Task: estimate the ωB97M-V without VV10//ωB97X-D3(BJ) result for gaseous GaH3(thf) (name: trihydrido(tetrahydrofuran)gallium).
Answer: μ 4.92 D

Task: estimate the ωB97X-D3(BJ) result for gaseous Hf(NHSiH2NHSiH2(cyclo[CHCHCHCHCH]))CpCl2.
Answer: dipole moment μ 4.78 D

Task: estimate the PBE0-D3(BJ) result for gaseous Ir(tfac)3 (tfac: trifluoroacetylacetonato).
Answer: electric dipole moment 3.86 D, HOMO eigenvalue -6.62 eV, calculated E_gap (HOMO-LUMO) 4.51 eV, zero-point vibrational correction 719.4 kJ mol⁻¹, standard molar entropy S°_m(298 K) 818 J/(mol K) and harmonic frequency of the strongest IR band 1659 1/cm

Q: What does ωB97M-V without VV10//ωB97X-D3(BJ) give for gaseous TiF2 (name: titanium difluoride)?
A: The μ is 2.21 D.

Q: What does ωB97M-V without VV10//ωB97X-D3(BJ) give for gaseous GaEt (name: ethylgallium)?
A: The μ is 0.49 D.

Task: estimate the PBE0-D3(BJ) result for gaseous SeH(tBu).
Answer: electric dipole moment 1.67 D, HOMO eigenvalue -6.39 eV, calculated E_gap (HOMO-LUMO) 6.03 eV, zero-point vibrational correction 339.4 kJ mol⁻¹, standard molar entropy S°_m(298 K) 350 J/(mol K) and harmonic frequency of the strongest IR band 1188 1/cm

Q: What does ωB97M-V without VV10//ωB97X-D3(BJ) give for gaseous Zr(NHMe)(OMe)3 (name: trimethoxo(methylamido)zirconium)?
A: The μ is 0.26 D.

Q: What does PBE0-D3(BJ) give for gaseous Zn(C2H5)Cl?
A: The dipole moment μ is 2.74 D, the energy of the highest occupied molecular orbital (HOMO) is -7.98 eV, the calculated ΔE_HOMO-LUMO is 7.28 eV, the vibrational energy at 0 K is 173.3 kJ mol⁻¹ and the S° at 298 K is 331 J/(mol K).

Q: What does ωB97X-D3(BJ) give for gaseous SiCl3I?
A: The dipole moment μ is 0.48 D.

Q: What does scalar-relativistic r2SCAN give for the Tc–Os pair (neutral atoms, isolated) (lowest electronic state found, positive when Os carries the partial positive charge)?
A: The μ(R = 1.4 Å) is -0.42 D, the μ(R = 1.5 Å) is -0.23 D, the μ(R = 1.6 Å) is -0.12 D, the μ(R = 1.8 Å) is -0.27 D and the μ(R = 2 Å) is -0.95 D.

Q: What does ωB97M-V without VV10//ωB97X-D3(BJ) give for gaseous CoF(CO)2 (name: dicarbonylfluorocobalt)?
A: The μ is 3.86 D.

Q: What does scalar-relativistic r2SCAN give for the Cs–Hg pair (neutral atoms, isolated) (lowest electronic state found, positive when Hg carries the partial positive charge)?
A: The μ(R = 0.4 Å) is -1.91 D, the μ(R = 0.45 Å) is 0.01 D, the μ(R = 0.5 Å) is -0.26 D, the μ(R = 0.6 Å) is -2.55 D, the μ(R = 0.7 Å) is -1.16 D and the μ(R = 0.8 Å) is 1.95 D.

Task: estimate the PBE0-D3(BJ) result for gaseous ScCl2(OiPr).
Answer: electric dipole moment 3.68 D, HOMO eigenvalue -8.44 eV, calculated E_gap (HOMO-LUMO) 6.01 eV, zero-point vibrational correction 263.6 kJ mol⁻¹, standard molar entropy S°_m(298 K) 441 J/(mol K) and harmonic frequency of the strongest IR band 1204 1/cm

Task: estimate the scalar-relativistic r2SCAN result for the Ti–Bi pair (neutral atoms, isolated) (lowest electronic state found, positive when Bi carries the partial positive charge).
Answer: μ(R = 1.3 Å) -2.47 D, μ(R = 1.4 Å) -2.47 D, μ(R = 1.5 Å) -2.14 D, μ(R = 1.6 Å) -1.73 D, μ(R = 1.8 Å) -2.93 D and μ(R = 2 Å) -3.58 D

Q: What does ωB97M-V without VV10//ωB97X-D3(BJ) give for gaseous EtC≡CEt (name: 3-hexyne)?
A: The μ is 0.13 D and the isotropic static electronic polarizability is 11.4 Å3.

Task: estimate the ωB97M-V without VV10//ωB97X-D3(BJ) result for gaseous Ge(OH)(dmap) (name: (1-dimethylamino-2-propoxo)(hydroxo)germanium).
Answer: μ 4.16 D